Simulation summary

formula & system & functional & remark & core-level C 1s binding-energy shift (relative to C bonded to H, 2 C and Ru in gaseous RuCp2) [eV] & initial-state part of the C 1s shift (relative to C bonded to H, 2 C and Ru in gaseous RuCp2) [eV] & final-state (screening) part of the C 1s shift (relative to C bonded to H, 2 C and Ru in gaseous RuCp2) [eV] \\
\hline
hydroxylated α-cristobalite SiO$_2$(101) (single silanols, 4.9 OH/nm²) & C atom (in C5H5O3Ru; bonded to H, O and 2 C; one of 2 alike) of the adsorbed product of the step O-Ru(C5H5)* + O3 → O-Ru(C5H5O3)* (earlier: RuCp2 binds at O-H and loses Cp as CpH), coverage 0.61 per nm² & r²SCAN ΔSCF on r²SCAN+rVV10 geometries & not checked against measurements; the product may have lower forms & 1.94 & 2.14 & -0.20 \\